Compound & Space group & Functional & Remark & ΔH$_{f}$ [eV atom⁻¹] \\
\hline
Sc$_{2}$Zr$_{6}$SO & Fm-3m & SCAN & doubtful: it includes the strain energy of another functional's geometry & -0.99 \\
W$_{2}$MoGe$_{2}$Si$_{4}$ & I4mm & r2SCAN & - & -0.21 \\
KNa$_{2}$Au$_{3}$P$_{2}$ & R-3m & LDA & - & -0.42 \\
Hf$_{2}$ZrN$_{2}$ & R3m & HSE06 & doubtful: it includes the strain energy of another functional's geometry & -1.45 \\
Ba3Pd7In2 & C2/m & r2SCAN+SOC & doubtful: it includes the strain energy of another functional's geometry & -0.63 \\
TiTa$_{5}$Ge$_{3}$ & R3 & r2SCAN & - & 0.03 \\
W$_{3}$Ga & Pm-3n & r2SCAN & - & 0.05 \\
YPt$_{2}$B$_{2}$C & I4/mmm & HSE06 & - & -0.72 \\